Q: What does DFT-r2SCAN give for a nearest-neighbor In_Ga–B_Ga pair in wurtzite gallium(III) nitride in P63mc (charge 0, atom: B with 4 N at 1.62 to 1.69 Å, part of the defect)?
A: The Bader charge of B (ground state) is 2.18 e.

Q: What does DFT-r2SCAN give for B_Pd in a-Pd80Si20 (mean over sites) (remark: a learned potential made the glass)?
A: The Bader charge of B is 0.36 e, the Bader volume of B is 7.2 Å³, the magnetic moment of B is 0 μB and the distance from B to its nearest atom is 2.04 Å.

Task: estimate the DFT-r2SCAN result for interstitial B in Au in Fm-3m (most stable site, B next to 6 Au).
Answer: Bader charge of B 0.44 e and Bader volume of B 5.9 Å³

Q: What does DFT-r2SCAN give for B_Ti in a-TiB2 (mean over sites) (remark: a learned potential made the glass)?
A: The Bader charge of B is -0.40 e, the Bader volume of B is 9.2 Å³, the magnetic moment of B is 0 μB and the distance from B to its nearest atom is 1.71 Å.

Q: What does DFT-r2SCAN give for boron interstitial in amorphous Ti38B25N37 (relaxed from the largest voids, mean over sites) (remark: a learned potential made the glass)?
A: The Bader charge of B (at the easiest hop's saddle) is 0.65 e, the Bader volume of B (at the easiest hop's saddle) is 6.9 Å³, the magnetic moment of B (at the easiest hop's saddle) is 0 μB and the distance from B to its nearest atom (at the easiest hop's saddle) is 1.43 Å.

Q: What does DFT-r2SCAN give for a nearest-neighbor S_N–C_N pair in zinc-blende boron nitride (charge 0, atom: B with 1 C at 1.54 Å, 2 N at 1.55 Å and 1 S at 1.78 Å, 1.5 Å from the defect)?
A: The Bader charge of B (ground state) is 2.02 e and the change in the Bader charge of B (from the perfect crystal) is -0.17 e.

Task: estimate the r2SCAN on r2SCAN+rVV10 geometries result for a B atom (in BF2; bonded to 2 F, and to Ge of the surface) of reacted BF3 (split into BF2 (on Ge) and F (on Si)) on p(2×2) asymmetric-dimer phase of clean Si0.5Ge0.5(100) (coverage 0.82 per nm²) (remark: one random arrangement of the alloy; other products may be lower; less sure, as electrons probably drifted into a level that the hole pulls down).
Answer: Bader charge of B (with the core hole, counting its charge) 1.17 e and adsorbate's gain of Bader electrons with the core hole (which overstates the charge transfer) 0.94

Task: estimate the r2SCAN on r2SCAN+rVV10 geometries result for a B atom (in B2H5; bonded to 4 H and B) of the adsorbed product of the step B2H6 → H* + B2H5* (B2H6 dissociates at its B-H bond) on bare Mo(110) (coverage 0.89 per nm²) (remark: the product may have lower forms).
Answer: Bader charge of B (ground state) 1.77 e, Bader charge of B (with the core hole, counting its charge) -0.26 e and adsorbate's gain of Bader electrons with the core hole (which overstates the charge transfer) 0.81